DFT results

1. ordered VAs0.5P3.5 (Cc, no. 9): PBE magnetic moment per atom 0.12 μ_B/atom
2. TiMoAlC (P-3m1, no. 164), at a pressure of 4 GPa: r²SCAN atomic volume 13.2 Å3/atom